Calculated properties

yttrium indium oxide (R-3) was studied in HSE06, where its 300 K lattice thermal conductivity (LTC) along a from the Peierls–Boltzmann equation using HSE06 equals 11.07 W/m-K, its b-axis lattice thermal conductivity at 300 K (HSE06, phonon BTE) equals 11.07 W/m-K, its κ<sub>L</sub>,c (300 K, BTE, HSE06) equals 10.32 W/m-K, its mean free path above which phonons carry half of the heat at 300 K (Boltzmann transport, HSE06) equals 75.3 nm, its average isotopically pure lattice thermal conductivity at 300 K (BTE, HSE06) equals 10.83 W/m-K and its relative contribution of four-phonon processes to the scattering of heat-carrying modes at 300 K, from the Boltzmann transport equation with HSE06 equals 3.7 %.
ordered SrSe<sub>0.25</sub>S<sub>0.75</sub> (C2/m) was studied in HSE06, where its 300 K lattice thermal conductivity (LTC) along a from the Peierls–Boltzmann equation using HSE06 equals 5.84 W/m-K, its b-axis lattice thermal conductivity at 300 K (HSE06, phonon BTE) equals 6.35 W/m-K, its κ<sub>L</sub>,c (300 K, BTE, HSE06) equals 5.14 W/m-K, its mean free path above which phonons carry half of the heat at 300 K (Boltzmann transport, HSE06) equals 42.1 nm, its average isotopically pure lattice thermal conductivity at 300 K (BTE, HSE06) equals 5.83 W/m-K and its relative contribution of four-phonon processes to the scattering of heat-carrying modes at 300 K, from the Boltzmann transport equation with HSE06 equals 7.4 %.
Within HSE06, MgZn<sub>2</sub>Te<sub>3</sub> (magnesium zinc telluride) (Cc) is found to have a 300 K lattice thermal conductivity (LTC) along a from the Peierls–Boltzmann equation using HSE06 of 12.50 W/m-K, a b-axis lattice thermal conductivity at 300 K (HSE06, phonon BTE) of 11.80 W/m-K, a κ<sub>L</sub>,c (300 K, BTE, HSE06) of 12.36 W/m-K, a mean free path above which phonons carry half of the heat at 300 K (Boltzmann transport, HSE06) of 399.6 nm, an average isotopically pure lattice thermal conductivity at 300 K (BTE, HSE06) of 12.45 W/m-K and a relative contribution of four-phonon processes to the scattering of heat-carrying modes at 300 K, from the Boltzmann transport equation with HSE06 of 19.3 %.
Within HSE06, Ho2SeS2 (Immm) is found to have a 300 K lattice thermal conductivity (LTC) along a from the Peierls–Boltzmann equation using HSE06 of 7.09 W/m-K, a b-axis lattice thermal conductivity at 300 K (HSE06, phonon BTE) of 6.85 W/m-K, a κ<sub>L</sub>,c (300 K, BTE, HSE06) of 3.94 W/m-K, a mean free path above which phonons carry half of the heat at 300 K (Boltzmann transport, HSE06) of 70.2 nm, an average isotopically pure lattice thermal conductivity at 300 K (BTE, HSE06) of 6.00 W/m-K and a relative contribution of four-phonon processes to the scattering of heat-carrying modes at 300 K, from the Boltzmann transport equation with HSE06 of 12.9 %.
Hg<sub>2</sub>CdTe<sub>3</sub> (mercury cadmium telluride) (Cc) was studied in HSE06 (remark: k-mesh untested), where its 300 K lattice thermal conductivity (LTC) along a from the Peierls–Boltzmann equation using HSE06 equals 1.22 W/m-K, its b-axis lattice thermal conductivity at 300 K (HSE06, phonon BTE) equals 1.04 W/m-K, its κ<sub>L</sub>,c (300 K, BTE, HSE06) equals 1.20 W/m-K, its average isotopically pure lattice thermal conductivity at 300 K (BTE, HSE06) equals 1.16 W/m-K and its largest principal value of the lattice thermal conductivity tensor at 300 K (HSE06, phonon BTE) equals 1.22 W/m-K.
Al2Ge2O7 (C2/c) was studied in HSE06, where its 300 K lattice thermal conductivity (LTC) along a from the Peierls–Boltzmann equation using HSE06 equals 12.70 W/m-K, its b-axis lattice thermal conductivity at 300 K (HSE06, phonon BTE) equals 12.90 W/m-K, its κ<sub>L</sub>,c (300 K, BTE, HSE06) equals 12.32 W/m-K, its mean free path above which phonons carry half of the heat at 300 K (Boltzmann transport, HSE06) equals 115.0 nm, its average isotopically pure lattice thermal conductivity at 300 K (BTE, HSE06) equals 12.88 W/m-K and its relative contribution of four-phonon processes to the scattering of heat-carrying modes at 300 K, from the Boltzmann transport equation with HSE06 equals 9.6 %.
Mg<sub>6</sub>SeS<sub>5</sub> (C2/m) was studied in HSE06, where its 300 K lattice thermal conductivity (LTC) along a from the Peierls–Boltzmann equation using HSE06 equals 6.02 W/m-K, its b-axis lattice thermal conductivity at 300 K (HSE06, phonon BTE) equals 5.67 W/m-K, its κ<sub>L</sub>,c (300 K, BTE, HSE06) equals 6.07 W/m-K, its mean free path above which phonons carry half of the heat at 300 K (Boltzmann transport, HSE06) equals 38.1 nm, its average isotopically pure lattice thermal conductivity at 300 K (BTE, HSE06) equals 5.92 W/m-K and its relative contribution of four-phonon processes to the scattering of heat-carrying modes at 300 K, from the Boltzmann transport equation with HSE06 equals 10.4 %.
Within HSE06, Y<sub>2</sub>O<sub>2</sub>(O<sub>2</sub>) (C2/m) is found to have a 300 K lattice thermal conductivity (LTC) along a from the Peierls–Boltzmann equation using HSE06 of 17.57 W/m-K, a b-axis lattice thermal conductivity at 300 K (HSE06, phonon BTE) of 17.81 W/m-K, a κ<sub>L</sub>,c (300 K, BTE, HSE06) of 15.28 W/m-K, a mean free path above which phonons carry half of the heat at 300 K (Boltzmann transport, HSE06) of 43.3 nm, an average isotopically pure lattice thermal conductivity at 300 K (BTE, HSE06) of 16.95 W/m-K and a relative contribution of four-phonon processes to the scattering of heat-carrying modes at 300 K, from the Boltzmann transport equation with HSE06 of 3.3 %.
Experimentally, CdS (greenockite, P63mc) has a thermal conductivity of 14 W/(m K) (in the basal plane). Experimentally, CdS (wurtzite, P63mc) has a thermal conductivity of 0.2 W/(cm K) (along c). cadmium sulfide (P6<sub>3</sub>mc) was studied in HSE06, where its 300 K lattice thermal conductivity (LTC) along a from the Peierls–Boltzmann equation using HSE06 equals 13.15 W/m-K, its b-axis lattice thermal conductivity at 300 K (HSE06, phonon BTE) equals 13.15 W/m-K, its κ<sub>L</sub>,c (300 K, BTE, HSE06) equals 11.19 W/m-K, its mean free path above which phonons carry half of the heat at 300 K (Boltzmann transport, HSE06) equals 153.7 nm, its average isotopically pure lattice thermal conductivity at 300 K (BTE, HSE06) equals 13.04 W/m-K and its relative contribution of four-phonon processes to the scattering of heat-carrying modes at 300 K, from the Boltzmann transport equation with HSE06 equals 26.6 %.
CuZn<sub>2</sub>GaTe<sub>4</sub> (copper zinc gallium telluride) (I-42m) was studied in HSE06, where its 300 K lattice thermal conductivity (LTC) along a from the Peierls–Boltzmann equation using HSE06 equals 10.51 W/m-K, its b-axis lattice thermal conductivity at 300 K (HSE06, phonon BTE) equals 10.51 W/m-K, its κ<sub>L</sub>,c (300 K, BTE, HSE06) equals 10.97 W/m-K, its mean free path above which phonons carry half of the heat at 300 K (Boltzmann transport, HSE06) equals 187.1 nm, its average isotopically pure lattice thermal conductivity at 300 K (BTE, HSE06) equals 10.90 W/m-K and its relative contribution of four-phonon processes to the scattering of heat-carrying modes at 300 K, from the Boltzmann transport equation with HSE06 equals 14.7 %.
cubic perovskite strontium germanate was studied in HSE06, where its 300 K lattice thermal conductivity (LTC) along a from the Peierls–Boltzmann equation using HSE06 equals 8.69 W/m-K, its b-axis lattice thermal conductivity at 300 K (HSE06, phonon BTE) equals 8.69 W/m-K, its κ<sub>L</sub>,c (300 K, BTE, HSE06) equals 8.69 W/m-K, its mean free path above which phonons carry half of the heat at 300 K (Boltzmann transport, HSE06) equals 5.1 nm, its average isotopically pure lattice thermal conductivity at 300 K (BTE, HSE06) equals 8.76 W/m-K and its relative contribution of four-phonon processes to the scattering of heat-carrying modes at 300 K, from the Boltzmann transport equation with HSE06 equals 11.9 %.
FeSi-type ruthenium monosilicide was studied in HSE06, where its 300 K lattice thermal conductivity (LTC) along a from the Peierls–Boltzmann equation using HSE06 equals 19.62 W/m-K, its b-axis lattice thermal conductivity at 300 K (HSE06, phonon BTE) equals 19.62 W/m-K, its κ<sub>L</sub>,c (300 K, BTE, HSE06) equals 19.62 W/m-K, its mean free path above which phonons carry half of the heat at 300 K (Boltzmann transport, HSE06) equals 73.1 nm, its average isotopically pure lattice thermal conductivity at 300 K (BTE, HSE06) equals 20.70 W/m-K and its relative contribution of four-phonon processes to the scattering of heat-carrying modes at 300 K, from the Boltzmann transport equation with HSE06 equals 2.5 %.
Within HSE06, Zn<sub>2</sub>GeSiAs<sub>4</sub> (I-4) is found to have a 300 K lattice thermal conductivity (LTC) along a from the Peierls–Boltzmann equation using HSE06 of 19.16 W/m-K, a b-axis lattice thermal conductivity at 300 K (HSE06, phonon BTE) of 19.16 W/m-K, a κ<sub>L</sub>,c (300 K, BTE, HSE06) of 19.33 W/m-K, a mean free path above which phonons carry half of the heat at 300 K (Boltzmann transport, HSE06) of 253.8 nm, an average isotopically pure lattice thermal conductivity at 300 K (BTE, HSE06) of 19.86 W/m-K and a relative contribution of four-phonon processes to the scattering of heat-carrying modes at 300 K, from the Boltzmann transport equation with HSE06 of 8.6 %.
Within HSE06, Ni-diopside (CaNiSi<sub>2</sub>O<sub>6</sub>) (remark: without scattering by spins) is found to have a 300 K lattice thermal conductivity (LTC) along a from the Peierls–Boltzmann equation using HSE06 of 5.92 W/m-K, a b-axis lattice thermal conductivity at 300 K (HSE06, phonon BTE) of 5.36 W/m-K, a κ<sub>L</sub>,c (300 K, BTE, HSE06) of 9.64 W/m-K, an average isotopically pure lattice thermal conductivity at 300 K (BTE, HSE06) of 7.09 W/m-K and a largest principal value of the lattice thermal conductivity tensor at 300 K (HSE06, phonon BTE) of 9.83 W/m-K.
Within HSE06, calcium pyroantimonate (Imma) is found to have a 300 K lattice thermal conductivity (LTC) along a from the Peierls–Boltzmann equation using HSE06 of 2.75 W/m-K, a b-axis lattice thermal conductivity at 300 K (HSE06, phonon BTE) of 3.28 W/m-K, a κ<sub>L</sub>,c (300 K, BTE, HSE06) of 2.41 W/m-K, a mean free path above which phonons carry half of the heat at 300 K (Boltzmann transport, HSE06) of 12.7 nm, an average isotopically pure lattice thermal conductivity at 300 K (BTE, HSE06) of 2.82 W/m-K and a relative contribution of four-phonon processes to the scattering of heat-carrying modes at 300 K, from the Boltzmann transport equation with HSE06 of 24.2 %.
Within HSE06, Sc<sub>4</sub>C<sub>3</sub> (scandium carbide) (I-43d) is found to have a 300 K lattice thermal conductivity (LTC) along a from the Peierls–Boltzmann equation using HSE06 of 11.75 W/m-K, a b-axis lattice thermal conductivity at 300 K (HSE06, phonon BTE) of 11.75 W/m-K, a κ<sub>L</sub>,c (300 K, BTE, HSE06) of 11.75 W/m-K, a mean free path above which phonons carry half of the heat at 300 K (Boltzmann transport, HSE06) of 23.5 nm, an average isotopically pure lattice thermal conductivity at 300 K (BTE, HSE06) of 12.46 W/m-K and a relative contribution of four-phonon processes to the scattering of heat-carrying modes at 300 K, from the Boltzmann transport equation with HSE06 of 11.4 %.